Calculated properties

Q: What does r²SCAN+rVV10 give for AuCs2ICl6 [I4/mmm]?
A: The shortest Au–Cl distance is 2.32 Å, the shortest I–Cl distance is 2.59 Å and the shortest Cs–Cl distance is 3.82 Å.

Q: What does DFT-r2SCAN give for Zr6C4P [Cmcm]?
A: The interband ε2 at 0.5 eV is 44, the interband ε2 at 0.75 eV is 36, the interband ε2 at 1 eV is 28, the interband ε2 at 1.25 eV is 23, the interband ε2 at 1.5 eV is 17 and the interband ε2 at 2 eV is 15.

Task: estimate the DFT-r2SCAN result for Ni6MgSi4 [P-6m2].
Answer: shortest Ni–Si distance 2.25 Å and shortest Mg–Si distance 2.80 Å

Task: estimate the DFT-r2SCAN result for Ba3CrNp2O9 [P-3m1].
Answer: shortest Cr–O distance 2.02 Å, shortest Np–O distance 2.15 Å and shortest Ba–O distance 2.95 Å

Q: What does DFT-r2SCAN give for K2Ga2Sb2O7 [P-3m1]?
A: The bulk modulus divided by modulus of rigidity is 2.22, the vl is 4.39 km/s, the transverse acoustic velocity is 2.33 km/s, the Debye velocity is 2.61 km/s, the θD is 295 K and the minimum lattice thermal conductivity κ_min is 0.73 W/mK.

Task: estimate the DFT-r2SCAN result for Pt3MgLa2Si4 [P-4m2].
Answer: n(Si 3p) per atom summed over filled states 3.0 and EF-referenced center of mass of the occupied Si 3p partial DOS -3.40 eV

Task: estimate the DFT-r2SCAN result for InAg7Mg2Sb2 [Cmmm].
Answer: unscreened Drude plasma frequency ħω_p 4.05 eV, smallest principal Drude plasma energy ħω_p 3.26 eV, lowest-energy plasmon 10.55 eV, localized surface plasmon resonance quality factor −ε1/ε2 at 633 nm 0.33, solar absorptance at zero transmittance 36 % and VLT (10 nm film) 24 %

Task: estimate the r²SCAN+U result for CaCr3B4O12 [R32].
Answer: shortest B–O distance 1.36 Å, shortest Cr–O distance 1.90 Å and shortest Ca–O distance 2.39 Å

Q: What does DFT-r2SCAN give for RhNiScSi2 [I-4m2]?
A: The mean Sc Bader volume is 11.1 Å3, the mean Ni Bader volume is 13.2 Å3, the mean Rh Bader volume is 19.3 Å3 and the mean Si Bader volume is 14.5 Å3.

Task: estimate the DFT-r2SCAN result for Li3CeSb2 [P-3m1].
Answer: rate of change of the band gap with pressure -89.5 meV/GPa, calculated band gap volume deformation potential 3.87 eV, calculated direct band gap deformation potential ∂Eg,dir/∂ln V 3.82 eV, logarithmic derivative of the magnetic moment with respect to volume 0.17 and B 43.2 GPa

Q: What does DFT-r2SCAN give for Ge7Si9 [P1]?
A: The electron effective mass for density of states calculations is 1.2 m0, the effective density of states in the conduction band at 300 K is 3.4e+19 cm⁻³, the energy separation between the two lowest conduction bands is 0.02 eV, the effective mass of a hole (m*h) is 0.28 m0, the hole DOS mass mdh is 0.70 m0 and the effective DOS Nv (T = 300 K) is 1.5e+19 cm⁻³.

Task: estimate the r²SCAN+U shifted to the HSE06 gap result for Mn3TiP4O16 [Pm].
Answer: calculated absorption onset relative to the band gap 0.46 eV, lowest photon energy with direct absorption coefficient α_dir ≥ 10 μm⁻¹ 1.62 eV, coefficient of direct absorption for 589 nm light 0.00 per μm and ideal PCE at 0.5 μm absorber thickness (direct transitions only) 8.6 %

Q: What does DFT-r2SCAN give for CsClO4 [Pnma]?
A: The Cl quadrupolar coupling constant CQ (absolute value) is 0.577 MHz and the highest ν_NQR(Cl) is 0.315 MHz.

Q: What does DFT-HSE06 give for BiCa2O4 [Fd-3m]?
A: The calculated energy band gap is 1.03 eV.

Task: estimate the r²SCAN+rVV10 result for K4Sm3BiS8 [R-3m].
Answer: effective hole mass parallel to the ab plane 1.3 m0

Task: estimate the DFT-r2SCAN result for YbSc3B4O12 [P-1].
Answer: mean Yb Bader volume 12.0 Å3, mean Sc Bader volume 8.5 Å3, mean B Bader volume 1.5 Å3 and mean O Bader volume 13.6 Å3